Computed values

With rev-vdW-DF2, we obtain for Sn_3/H:Si(100)-(2×1), each dimer atom singly H-capped (non-reacted adsorption configuration) (remark: the same calculation in r2SCAN+rVV10 missed its lab check; rests on an intact structure that is metastable against reacting with the surface; the heaped form may be barely stable, or a saddle) an energy of the heaped or upright form less the flat-lying form of -0.50 eV. With HSE06, we obtain for the Y–vacancy complex (Y_La–V_O) in hexagonal La2O3 (energetically preferred configuration in each charge state) (remark: the supercell may bias an open shell's anisotropy; not checked against measurements) a slope of the formation energy with tensile biaxial strain in the (001) plane (charge +1, Fermi level at the valence band top) of 16 meV/%, a slope of the formation energy with tensile strain under uniaxial stress along [100] (charge +1, Fermi level at the valence band top, minimum over orientations) of -1 meV/% and a slope of the formation energy with tensile strain under uniaxial stress along [100] (charge +1, Fermi level at the valence band top, maximum over orientations) of 11 meV/%. Calculations on interstitially incorporated Nb in amorphous TiSi (starting positions at the largest voids, after relaxation, mean over sites) with RPBE on r2SCAN geometries (remark: not checked against measurements; a learned potential made the glass) yield a solution energy (against bulk Nb) of -0.02 eV. With HSE06, we obtain for the S–vacancy complex (S_C–V_Si) in 4H-SiC (P6_3mc, No. 186) (4H polytype, charge 0, spin 1, on the hexagonal site of C and the hexagonal site of Si, about Cs symmetry, nucleus: Si with 4 C at 1.83 to 1.90 Å, 1.83 Å from the atom with the most spin, mean of 2 alike) (remark: the isotropic part lacks core polarization) an isotropic ²⁹Si hyperfine coupling a of 13.3 MHz and an axial ²⁹Si hyperfine coupling b (A∥ = a + 2b) of -0.13 MHz. With PBEsol ΔSCF on r2SCAN+rVV10 geometries, we obtain for an N atom (bonded to 2 C and Zr; N-C 1.45 to 1.46 Å, N-Zr 2.08 Å) of intact adsorbed Zr(NEtMe)4 on bare Cu(111) (coverage 0.67 per nm²) (remark: its lab check passed, but had no case like this; the hole is probably overscreened in this small cell; a charge-transfer final state, so the main line may lie higher) a core-level N 1s binding energy (from the Fermi level, calibrated to one measured line) of 397.97 eV. Calculations on the Ca–P complex (Ca_Ga–P_N) in wurtzite GaN (M_tot = 0 μ_B at q = +3, M_tot = 1 μ_B at q = +2, metastable state at q = +2) with HISS (remark: it has rearranged away from the named sites; one charge is never the lowest (negative U); the same atoms are lower as another defect; a lower electronic state was found; one vibration describes it poorly; such values missed their lab check) yield a Huang Rhys factor (charge +3, from the geometry of charge +2) of 46, an effective phonon energy (charge +3, along the +3/+2 configuration coordinate) of 43 meV, a Huang Rhys factor (charge +2, from the geometry of charge +3) of 59 and an effective phonon energy (charge +2, along the +3/+2 configuration coordinate) of 38 meV. Calculations on hexafluorobutadiene adsorbed on bare θ-TaN(0001), ending in Ta (molecular adsorption, coverage 1.12 nm⁻²) with r2SCAN+rVV10 (remark: the surface is metastable, as it has a lower form; at best metastable, as a reacted form is lower in r2SCAN+rVV10) yield a net Bader charge on the adsorbate of -0.09 e and a work function change on adsorption of 0.10 eV. Calculations on the reaction NiCl2* + H* → NiCl* + HCl* on Ni(111) with harmonic transition-state theory on rev-vdW-DF2 (remark: this method missed its lab check on barriers; the saddle is only one stage's, and another may be higher; DFT didn't follow the whole path) yield a log10 of the forward rate constant in s⁻¹ (200 °C, per site at unit coverages) of -5.4, a log10 of the forward rate constant in s⁻¹ (300 °C, per site at unit coverages) of -1.8, a log10 of the forward rate constant in s⁻¹ (400 °C, per site at unit coverages) of 0.7 and a log10 of the backward rate constant in s⁻¹ (300 °C, per site at unit coverages) of 12.2. Calculations on an O atom (bonded to 1 Ga and 3 Zn; 2.97 Å from the defect) at an O vacancy (charge +2; the missing O was bonded to 2 Ga and 2 Zn; nearest metals Zn at 2.1 Å, Ga at 2.2 Å, Ga at 2.5 Å, Zn at 2.6 Å and Zn at 3.1 Å) in amorphous gallium zinc oxide with an atomic Ga:Zn ratio of 1:2 with r2SCAN (remark: such values missed their lab check; a learned potential made the glass; includes a lasting rearrangement of the glass; the sign means little, as η is near 1) yield a quadrupole coupling C_Q of ¹⁷O of -3.81 MHz and a field-gradient asymmetry η of 0.94. Calculations on a Si-centred dangling bond with three O neighbours near the interface between nitrided SiO2 and Si0.75Ge0.25(110) strained to Si (6.1 Å into the amorphous SiO2 from interface 1, total charge 0, reaction: Si• + HF → Si-F + H) with HSE06 + transition-state theory with a kT/h prefactor (remark: one path at one site in one model; the released atom ends up bonded, not free; not checked against measurements) yield a log10 of the zero-point-corrected reverse rate per second (at 125 °C) of -19.2 and a log10 of the zero-point-corrected reverse rate per second (at 400 °C) of -5.8. With HSE06, we obtain for the Al–C complex (Al_C–C_i) in diamond (C) (spin-1/2 center with charge 0 and roughly C1 symmetry) a net spin on all the Al atoms of 0.00 electrons and a net spin on all the C atoms of 1.00 electrons. With HSE06, we obtain for an O atom (bonded to 3 Al at 1.79 to 1.85 Å; 2.5 Å from the defect's centre; 5.3 Å into the amorphous Al2O3 from the other interface) at an O vacancy (charge 0; 5.2 Å into the amorphous Al2O3 from the interface) in a stack of a-Al2O3-coated a-In3GaZn2O8 (remark: one small model of the interface) an intrinsic-atomic-orbital (IAO) charge of O (ground state) of -0.88 e. With HSE06 on r2SCAN geometries, we obtain for an O atom (neighbours Ga at 1.91 Å (which has 4 O), Zn at 1.96 Å (4 O), Zn at 1.99 Å (4 O), Ga at 2.06 Å (4 O); 2.86 Å from the defect) at interstitial H (charge -1; as H on metal; nearest metals Ga at 1.6 Å, Zn at 2.1 Å, Ga at 2.3 Å, Ga at 2.9 Å and Ga at 3.1 Å) in amorphous Ga-Zn oxide (Ga:Zn = 2:1) (remark: such values missed their lab check; a learned potential made the glass; usually not the lowest form at this charge; includes a lasting rearrangement of the glass) a quadrupole coupling C_Q of ¹⁷O of 2.79 MHz and a field-gradient asymmetry η of 0.34. Calculations on the reaction CH3OH* → CH3* + OH* on Mo(110) precovered with 1.1 PhMe per nm² (surface cell area 1.75 nm²) with harmonic transition-state theory on rev-vdW-DF2 (remark: this method missed its lab check on clean surfaces' barriers; any barrier to entering the layer is left out) yield a log10 of the reaction probability per collision from the gas (300 °C, if the layer doesn't block it) of -3.6. Calculations on an adlayer of N(CH3)2 on Al/Cu-terminated θ-CuAl2(101) (1.41 nm² cell) with r2SCAN+rVV10//rev-vdW-DF2 (remark: not checked against measurements) yield a mean formation energy per adsorbate (0.7 per nm², against CH4(g), NH3(g) and H2(g)) of 0.84 eV, a mean formation energy per adsorbate (1.4 per nm², against CH4(g), NH3(g) and H2(g)) of 0.85 eV, a mean formation energy per adsorbate (2.1 per nm², against CH4(g), NH3(g) and H2(g)) of 0.92 eV, a mean formation energy per adsorbate (2.8 per nm², against CH4(g), NH3(g) and H2(g)) of 0.95 eV, a mean formation energy per adsorbate (3.6 per nm², against CH4(g), NH3(g) and H2(g)) of 1.06 eV and a mean formation energy per adsorbate (4.3 per nm², against CH4(g), NH3(g) and H2(g)) of 1.13 eV. With r2SCAN, we obtain for an O atom (bonded to 3 In; 2.94 Å from the defect) at an O vacancy holding one H (charge +1; as H on metal; the missing O was bonded to 2 In and 2 Zn; nearest metals Zn at 1.9 Å, In at 2.1 Å, In at 2.2 Å, Zn at 2.3 Å and Zn at 3.0 Å) in amorphous indium zinc oxide with an atomic In:Zn ratio of 1:1 (remark: not checked against measurements; a learned potential made the glass; without the cell's charged background, about 0.2 eV higher per unit of positive charge; with the core hole its sign may differ) an initial-state O 1s binding-energy shift (relative to its element's mean in the defect-free film) of -0.38 eV and an initial-state O 1s binding-energy shift (relative to the same atom without the defect) of 0.08 eV. With HSE06, we obtain for the Ga–Cu complex (Ga_Si–Cu_i) in α-quartz SiO2 (charge +1, spin 1/2, about C1 symmetry, nucleus: Ga with 4 O at 1.74 to 1.91 Å, part of the defect, 2.8 Å from the atom with the most spin) (remark: the sign means little, as η is near 1) a quadrupole coupling eQVzz/h of ⁶⁹Ga of 49.2 MHz and a field-gradient asymmetry η of 0.97. Calculations on isolated Bi(ads) at step B (triangular microfacet) of Ag(111) with transition-state theory on PBEsol with r2SCAN+rVV10's prefactor (remark: the same calculation in r2SCAN+rVV10 missed its lab check on barriers; only a scale, as the barrier is under 3 kT) yield a rate per path of hopping on the terrace (25 °C) of 2.4e+11 s⁻¹, a rate per path of hopping on the terrace (100 °C) of 3.4e+11 s⁻¹, a rate per path of hopping on the terrace (250 °C) of 4.9e+11 s⁻¹ and a rate per path of hopping on the terrace (400 °C) of 5.9e+11 s⁻¹. Calculations on an O atom (bonded to 3 Ga at 1.87 to 1.92 Å) in amorphous indium gallium oxide with an atomic In:Ga ratio of 1:5 (defect-free quenched configuration #6) with r2SCAN with semicore states (remark: such values missed their lab check; a learned potential made the glass) yield a quadrupole coupling C_Q of ¹⁷O of 4.83 MHz. Calculations on an ordered alloy with Re on 1 of 16 Ru sites in Ru (P63/mmc) (neutral Ru15Re cell of symmetry P-6m2, in tension along [0001], other stresses relaxed) with r2SCAN yield a distance between the Ru-Ru neighbours that the load stretches most (at 15% tensile strain) of 3.122 Å. With r2SCAN+rVV10, we obtain for EtOH adsorbed on amorphous Ta2O5 with 4.7 OH per nm² (coverage 0.79 per nm², intact) (remark: one small patch, and a learned potential made the glass; the surface is metastable, as it has a lower form) a deformation energy of the surface of 0.72 eV, a deformation energy of the adsorbate of 0.05 eV, an interaction energy of the deformed adsorbate and surface of -1.81 eV and a nonlocal dispersion term of the adsorption energy of -0.24 eV. With PBEsol on r2SCAN geometries, we obtain for Fe diffusing by the vacancy mechanism in Mo3Si (Pm-3n, No. 223) (on the Mo sublattice, in a pair with one Mo vacancy) (remark: not checked against measurements; an upper bound; activation energies built on it missed their lab check) a migration barrier (in all three dimensions) of 2.31 eV and a top of the highest hop in which the guest moves (above the lowest guest-vacancy pair) of 1.75 eV. Calculations on the gas-phase protolysis InCp + N2H4 → In(NH2NH) + CpH with PW6B95-D3(BJ)//ωB97X-D3(BJ) (remark: the same calculation in ωB97M-V missed its lab check on activation energies; the saddle lies below the separated products) yield an activation enthalpy at 298 K (from separated reactants, singlet path) of 111.6 kJ/mol. With transition-state theory on HSE06-D3(BJ)//r2SCAN+rVV10, we obtain for the reaction N-AlMe(OiPr)* + N2H4 → N-Al(OiPr)(NHNH2)* + CH4 (co-reactant's ligand exchange; following N-H* + AlMe2(OiPr) → N-AlMe(OiPr)* + CH4; the grafted Al is bonded to one N and two NH2 of the surface) on β-Si3N4(0001) surface with 6.0 NH2/nm² and 6.0 NH/nm² (1.50 nm² supercell) (remark: r2SCAN+rVV10 missed its lab check on barriers; a lower path may exist) a log10 of the rate of crossing the barrier in s⁻¹ (from the gas at 1 Torr, per free site, 100 °C) of -6.6, a log10 of the rate of crossing the barrier in s⁻¹ (from the gas at 1 Torr, per free site, 200 °C) of -4.6, a log10 of the rate of crossing the barrier in s⁻¹ (from the gas at 1 Torr, per free site, 300 °C) of -3.2 and a log10 of the rate of crossing the barrier in s⁻¹ (from the gas at 1 Torr, per free site, 400 °C) of -2.2.